{"compound": "SiH₂I₂* → SiHI₂* + H* on tetragonal WSi₂(112), Si-terminated, 9.6 CO nm⁻² precoverage", "system": "surface cell area 1.24 nm²", "method": "harmonic transition-state theory on RPBE//rev-vdW-DF2", "remark": "the surface itself rearranges; the layer rearranges into a lower form than its reference; an adsorbed state may be short-lived; the layer has a lower arrangement that the search missed; counts from the reactant's rearranged layer; the search may have missed a lower arrangement of the layer; may include a further rebuilding of the surface; the layer is metastable; only an estimate, as no saddle converged; the reactant is unbound in this method, so this means little", "log10 of the forward rate coefficient in s⁻¹ at 200 °C": -12.4, "log10 of the forward rate coefficient in s⁻¹ at 300 °C": -8.0, "log10 of the forward rate coefficient in s⁻¹ at 400 °C": -4.9}
{"compound": "PtF₃* → PtF₂* + F* on Pt(111)", "method": "harmonic transition-state theory on optB88-vdW//rev-vdW-DF2", "remark": "the same calculation in rev-vdW-DF2 missed its lab check on barriers", "log10 of the forward rate coefficient in s⁻¹ at 200 °C": 3.2, "log10 of the forward rate coefficient in s⁻¹ at 300 °C": 4.8, "log10 of the forward rate coefficient in s⁻¹ at 400 °C": 6.0, "log10 of the backward rate constant in site⁻¹ s⁻¹ at 300 °C and unit coverages": 7.3}